Calculated properties

When an O atom (of a hydroxyl; neighbours Ga at 1.98 Å (which has 5 O), In at 2.21 Å (5 O), In at 2.54 Å (6 O); H at 0.975 Å; 0.98 Å from the defect) at interstitial H (charge +1; as a hydroxyl; nearest metals Ga at 2.5 Å, In at 2.7 Å, In at 2.8 Å, Ga at 3.1 Å and In at 3.1 Å) in amorphous-phase InGaZnO4 is calculated with DFT (r2SCAN) (remark: such values missed their lab check; a learned potential made the glass), the C_Q(¹⁷O) is -5.73 MHz and the asymmetry parameter η of the electric field gradient tensor is 0.18.